DFT results

r2SCAN gives CoNiTe₄ (space group No. 164) ((2,2) superlattice) a density of states N(E) averaged over approximately E_F ± 0.4 eV of 0.497 states/eV per atom.

MACE-MPA-0 (machine-learned potential) gives ordered TiTa₀.₅Nb₀.₅Mo₂ (space group No. 11) ((2,2) superlattice) an E_f of -0.1 eV atom⁻¹.